First-principles data

Zn2PBr [R3m], biaxially strained by +2% in the (0001) plane, cell otherwise fixed
functional: PBE+D3(BJ)
minimum optical phonon frequency ω_min at the Γ point (imaginary modes negative): 48.97 1/cm

calcite-type GaBO3 [R-3c], -0.5% uniaxial strain parallel to [1-100]
functional: DFT (PBEsol)
mean ε_trans: 0.150 %